| Formula | Space group | Case | Functional | Remark | (001) out-of-plane strain [%] |
|---|---|---|---|---|---|
| Ag4Al3 | I4mm | +2.4% biaxial strain in the (001) plane | r2SCAN meta-GGA | - | -3.588 |
| LaMnPtGe2 | I-4m2, tetragonal | (001) biaxial strain, ε = -1% | DFT (PBEsol) | - | 0.988 |
| Hf5Os4Co | P4/mmm, tetragonal | (001) biaxial strain, ε = -3% | DFT (PBEsol) | - | 3.529 |
| TaV5Rh2 | P-4m2, tetragonal | (001) biaxial strain, ε = -2% | r2SCAN meta-GGA | - | 1.272 |
| Mn2CoInN | P4/mmm, tetragonal | (001) biaxial strain, ε = -1% | DFT (PBEsol) | - | 0.865 |
| Co2Pt2Ni3Al7 | P4/mmm, tetragonal | (001) biaxial strain, ε = +2% | DFT (PBEsol) | - | -3.194 |
| Sc2ZnSb4 | P-4m2, tetragonal | (001) biaxial strain, ε = -1.6% | r2SCAN meta-GGA | - | 2.223 |
| SrNiCoSn2 | P4/nmm | -1% biaxial strain in the (001) plane | r2SCAN meta-GGA | - | 1.336 |
| stannite Ag2ZnSiSe4 | - | (001) biaxial strain, ε = -1.5% | HSE06 hybrid DFT | - | 1.680 |
| HfTiGe2O8 | I-4 | -0.8% biaxial strain in the (001) plane | r2SCAN meta-GGA | - | 0.752 |
| LuNb2Al4 | I4/mmm, tetragonal | (001) biaxial strain, ε = +3% | r2SCAN meta-GGA | - | -2.126 |
| Ti4CoCu8Al3 | P4/mmm, tetragonal | (001) biaxial strain, ε = -0.8% | DFT (PBEsol) | - | 1.207 |
| Fe3Pt2Pd3 | P-4m2, tetragonal | (001) biaxial strain, ε = +1.5% | DFT (PBEsol) | - | -1.901 |
| ScAgCu2F8 | I-4, tetragonal | (001) biaxial strain, ε = +2.4% | HSE06 hybrid DFT | - | -3.579 |
| RuRhCo2Al4 | I4/mmm, tetragonal | (001) biaxial strain, ε = +0.75% | r2SCAN meta-GGA | - | -0.471 |
| Y5NiSe4 | I4/m, tetragonal | (001) biaxial strain, ε = +0.8% | r2SCAN meta-GGA | - | -0.264 |
| YUO4 | P4/mmm, tetragonal | (001) biaxial strain, ε = +2.4% | DFT (PBEsol) | - | -1.159 |
| In4SbSe3 | I4/mmm, tetragonal | (001) biaxial strain, ε = +1% | r2SCAN meta-GGA | - | -0.683 |
| Ca3Fe2O5Br2 | I4/mmm, tetragonal | (001) biaxial strain, ε = -3% | r2SCAN+D3(BJ) | - | 3.201 |
| Ba2SnGeO6 | P4/mmm | -1.2% biaxial strain in the (001) plane | DFT (PBEsol) | - | 0.801 |
| Co5Ir | P4/mmm | -1.5% biaxial strain in the (001) plane | DFT (PBEsol) | - | 2.062 |
| Pt6AgAu | P4/mmm, tetragonal | (001) biaxial strain, ε = -1.5% | r2SCAN meta-GGA | - | 2.118 |
| EuCo4P3 | P4/mmm | +1% biaxial strain in the (001) plane | DFT (PBEsol) | - | -1.565 |
| Zr8V | I4/mmm, tetragonal | (001) biaxial strain, ε = -3% | r2SCAN meta-GGA | - | 5.802 |
| PtNi6Au | P4/mmm | -0.75% biaxial strain in the (001) plane | DFT (PBEsol) | - | 0.917 |
| SrCa4Ag5 | P4/mmm, tetragonal | (001) biaxial strain, ε = -0.5% | r2SCAN meta-GGA | - | 0.338 |
| Mg5NiIn | P4/mmm, tetragonal | (001) biaxial strain, ε = +1.5% | r2SCAN meta-GGA | - | -1.516 |
| CrCo7 | P4/mmm, tetragonal | (001) biaxial strain, ε = +1.5% | DFT (PBEsol) | doubtful | -1.706 |
| NbMo8 | I4/mmm, tetragonal | (001) biaxial strain, ε = +0.5% | r2SCAN meta-GGA | - | -0.325 |
| TiNi5Cu2 | I4/mmm, tetragonal | (001) biaxial strain, ε = -0.8% | r2SCAN meta-GGA | - | 1.147 |
| Ti4NiRh | P4/mmm | -3% biaxial strain in the (001) plane | r2SCAN meta-GGA | - | 4.012 |
| tetragonal bismuth oxybromide | P4/nmm, tetragonal | (001) biaxial strain, ε = -1.5% | HSE06+D3 | - | 2.045 |